{"compound": "Ta3Tc", "space_group": "P4/mmm, No. 123", "method": "r2SCAN", "magnetic moment [μ_B/atom]": 0.0}
{"compound": "Ga2Si3O8", "space_group": "P-1, No. 2", "method": "r2SCAN", "magnetic moment [μ_B/atom]": 0.0}
{"compound": "Ca7Ir16VO48", "space_group": "P1, No. 1", "method": "r2SCAN", "magnetic moment [μ_B/atom]": 0.0}
{"compound": "CaCrTeO6", "space_group": "P-31c, No. 163", "method": "r2SCAN+rVV10", "magnetic moment [μ_B/atom]": 0.0}
{"compound": "FeAl6", "space_group": "Cmcm, No. 63", "method": "r2SCAN", "magnetic moment [μ_B/atom]": 0.0}
{"compound": "AgHg2InSe4", "space_group": "I-42m, No. 121", "method": "r2SCAN+rVV10", "magnetic moment [μ_B/atom]": 0.0}
{"compound": "PdAg2Se", "space_group": "Cmcm, No. 63", "method": "r2SCAN", "magnetic moment [μ_B/atom]": 0.0}
{"compound": "Ba2LuCuO4", "space_group": "P4/mmm, No. 123", "method": "r2SCAN", "magnetic moment [μ_B/atom]": 0.0}
{"compound": "Pt3Ga5Ge", "space_group": "C2/c, No. 15", "method": "r2SCAN", "magnetic moment [μ_B/atom]": 0.0}
{"compound": "CdTi3N2", "space_group": "P63/mmc", "method": "LDA", "magnetic moment [μ_B/atom]": 0.0}
{"compound": "LaRu2AsN", "space_group": "Cmcm", "method": "r2SCAN", "magnetic moment [μ_B/atom]": 0.0}
{"compound": "Ca2DyPd3", "space_group": "Cmmm, No. 65", "method": "r2SCAN", "remark": "4f moments left out", "magnetic moment [μ_B/atom]": 0.0}
{"compound": "Y4Ni3Ge", "space_group": "Pmm2, No. 25", "method": "r2SCAN", "magnetic moment [μ_B/atom]": 0.0}
{"compound": "GaTi2F9", "space_group": "P-3m1", "method": "r2SCAN", "remark": "the magnetic order is undecided", "magnetic moment [μ_B/atom]": 0.2}
{"compound": "CuIn3Sb2Te2", "space_group": "P-4m2, No. 115", "method": "r2SCAN+rVV10", "magnetic moment [μ_B/atom]": 0.0}
{"compound": "MgRuGa2", "space_group": "Cmcm, No. 63", "method": "r2SCAN", "magnetic moment [μ_B/atom]": 0.0}